## N2H4 on clean β-Si3N4(0001), molecular adsorbate, areal density 0.67 nm⁻²
ωB97M-V//r2SCAN+rVV10 results
remark: not checked against measurements; the surface is metastable, as it has a lower form
adsorption energy (negative if bound): -3.01 eV

## tmeda adsorbed on Si-terminated NiSi2(111) precovered with 15.6 Ni per nm², 1.15 nm² cell, tmeda: tetramethylethylenediamine
optB88-vdW//rev-vdW-DF2 results
remark: the same calculation in rev-vdW-DF2 missed its lab check on clean surfaces
adsorption energy (negative if bound): -2.30 eV
change in adsorption energy from the clean surface (positive if weaker): -0.71 eV

## atomic I adsorbed on Ni/Si-terminated NiSi(111) precovered with 1.9 Me-amd per nm², 1.54 nm² cell, Me-amd: N,N'-dimethylacetamidinate
rev-vdW-DF2 results
remark: this method missed its lab check on clean surfaces; the layer rearranges into a higher form than its reference, and a lower one may exist; the search may have missed a lower arrangement of the layer
adsorption energy (negative if bound): -2.81 eV

## HCOOH adsorbed on the Mo(321) surface with 1.8 preadsorbed acetylacetonate ligands per nm², 1.67 nm² cell, acac: acetylacetonate
r2SCAN+rVV10//rev-vdW-DF2 results
remark: the same calculation in rev-vdW-DF2 missed its lab check on clean surfaces; the layer has a lower arrangement that the search missed
adsorption energy (negative if bound): -2.07 eV

## HCl on Si-terminated TaSi2(10-12) with 5.9 preadsorbed Si atoms per nm², in-plane cell area 1.53 nm²
rev-vdW-DF2 results
remark: this method missed its lab check on clean surfaces; the search may have missed a lower arrangement of the layer
adsorption energy (negative if bound): -0.28 eV
change in adsorption energy from the clean surface (positive if weaker): -0.04 eV

## Ir(CH2CHCH2)3 on Ir(211) with 7.7 preadsorbed CO per nm², in-plane cell area 1.82 nm²
rev-vdW-DF2 results
remark: this method missed its lab check on clean surfaces
adsorption energy (negative if bound): -2.50 eV
change in adsorption energy from the clean surface (positive if weaker): 3.02 eV

## SiH2Cl2 adsorption on fluorinated bixbyite In2O3(111), F coverage 10.1 nm⁻², molecular adsorbate, areal density 0.56 nm⁻²
rev-vdW-DF2//r2SCAN+rVV10 results
remark: not checked against measurements; one of several forms of this termination; at best metastable, as a reacted form is lower in r2SCAN+rVV10
adsorption energy (negative if bound): -0.49 eV

## CH3-precovered (8.6 nm⁻²), Al-terminated Al3Ti(110) with adsorbed H2, in-plane cell area 1.4 nm²
r2SCAN+rVV10//rev-vdW-DF2 results
remark: the same calculation in rev-vdW-DF2 missed its lab check on clean surfaces; the layer has a lower arrangement that the search missed; the layer is metastable
adsorption energy (negative if bound): -0.05 eV
change in adsorption energy from the clean surface (positive if weaker): 0.00 eV

## HBr adsorbed on bare monoclinic WO3(001), coverage 0.92 per nm², intact
rev-vdW-DF2//r2SCAN+rVV10 results
remark: not checked against measurements; at best metastable, as a reacted form is lower in r2SCAN+rVV10
adsorption energy (negative if bound): -0.52 eV

## Ru(CO)4 on Si-precovered (14.4 Si/nm²) Ru/Si-terminated CsCl-type RuSi(110), in-plane cell area 0.97 nm²
RPBE//rev-vdW-DF2 results
remark: the same calculation in rev-vdW-DF2 missed its lab check on clean surfaces; an adsorbed state may be short-lived
adsorption energy (negative if bound): -0.81 eV

## Pt(MeCp)Me3 adsorbed on fluorinated anatase TiO2(101), with 5.2 terminal F and 5.2 bridging F per nm², molecular adsorbate, areal density 0.86 nm⁻²
RPBE-D3//r2SCAN+rVV10 results
remark: not checked against measurements; the gap nearly closes, so it's sensitive to the cell and method
adsorption energy (negative if bound): -0.84 eV

## WCl5/Ge(100)-(2×1) with OH and H on opposite ends of each dimer and every OH on the same side of the row, molecular adsorbate, areal density 0.78 nm⁻²
rev-vdW-DF2//r2SCAN+rVV10 results
remark: not checked against measurements; a bond of the surface opens
adsorption energy (negative if bound): -2.08 eV

## SiBr2I2–MoSi2(110) adsorption system (tetragonal substrate, molybdenum/silicon surface termination)
optB88-vdW//rev-vdW-DF2 results
remark: the same calculation in rev-vdW-DF2 missed its lab check
adsorption energy (negative if bound): -3.00 eV
formation energy (against HBr(g), SiH4(g), HI(g) and H2(g)): -5.90 eV

## Al(dmap)Cl2 adsorbed on Al-terminated Ni2Al3(10-11), dmap: 1-dimethylamino-2-propoxide
optB88-vdW//rev-vdW-DF2 results
remark: the same calculation in rev-vdW-DF2 missed its lab check
adsorption energy (negative if bound): -2.20 eV
formation energy (against Al(s), CH4(g), H2O(g), NH3(g), HCl(g) and H2(g)): -2.07 eV

## CH3 surface species on a NiAl(100) slab with aluminum termination
r2SCAN+rVV10//rev-vdW-DF2 results
remark: the same calculation in rev-vdW-DF2 missed its lab check
adsorption energy (negative if bound): -2.61 eV
formation energy (against CH4(g) and H2(g)): -0.27 eV

## CH2NH adsorbed on Al/Ru-terminated RuAl(110)
rev-vdW-DF2 results
remark: this method missed its lab check
adsorption energy (negative if bound): -1.93 eV
formation energy (against CH4(g), NH3(g) and H2(g)): 0.48 eV

## hexafluoroacetylacetone (enol) adsorbed on Si(110), with one H on each top Si atom, molecular adsorbate, areal density 0.80 nm⁻²
rev-vdW-DF2//r2SCAN+rVV10 results
remark: not checked against measurements; at best metastable, as a reacted form is lower in r2SCAN+rVV10
adsorption energy (negative if bound): -0.41 eV

## SiH2Cl2 adsorbed on Si-terminated NbSi2(10-12) precovered with 3.9 N(CH3)2 per nm², 1.53 nm² cell
optB88-vdW//rev-vdW-DF2 results
remark: the same calculation in rev-vdW-DF2 missed its lab check on clean surfaces; an adsorbed state may be short-lived; it may split as it lands
adsorption energy (negative if bound): -0.48 eV

## MoCl5 on Si-terminated Mo3Si(110) with 8.9 preadsorbed Si atoms per nm², in-plane cell area 1.35 nm²
RPBE//rev-vdW-DF2 results
remark: the same calculation in rev-vdW-DF2 missed its lab check on clean surfaces; it may split as it lands
adsorption energy (negative if bound): -1.45 eV
change in adsorption energy from the clean surface (positive if weaker): 0.57 eV

## O2 adsorbate on Cl-modified α-cristobalite SiO2(101) (Cl: 4.9 nm⁻²), molecular adsorbate, areal density 0.61 nm⁻²
ωB97M-V//r2SCAN+rVV10 results
remark: not checked against measurements
adsorption energy (negative if bound): -0.14 eV

## HI/monoclinic HfO2(-111) adsorption system, bare surface, molecular adsorbate, areal density 0.76 nm⁻²
RPBE-D3//r2SCAN+rVV10 results
remark: not checked against measurements; at best metastable, as a reacted form is lower in r2SCAN+rVV10
adsorption energy (negative if bound): -0.42 eV

## adsorbed C2H4 on fluorinated bixbyite-phase Y2O3(111) with a bridging F density of 3.1 nm⁻², molecular adsorbate, areal density 0.52 nm⁻²
r2SCAN+rVV10 results
remark: not checked against measurements
adsorption energy (negative if bound): -0.57 eV

## Rh(MeCp)(chd) adsorbed on Rh(211) precovered with 11.2 H per nm², 1.78 nm² cell, chd: 1,3-cyclohexadiene
r2SCAN+rVV10//rev-vdW-DF2 results
remark: the same calculation in rev-vdW-DF2 missed its lab check on clean surfaces; an adsorbate's ring lies on the surface, and has nearly left its metal; the slab's lower magnetic state isn't used
adsorption energy (negative if bound): -3.06 eV
change in adsorption energy from the clean surface (positive if weaker): 0.64 eV

## SiH3N(CH3)2 adsorbed on Sc/Si-terminated ScSi(010) (axes c < a < b)
optB88-vdW//rev-vdW-DF2 results
remark: the same calculation in rev-vdW-DF2 missed its lab check; some starts fell apart, so it may be short-lived
adsorption energy (negative if bound): -1.73 eV
formation energy (against CH4(g), NH3(g), SiH4(g) and H2(g)): -0.16 eV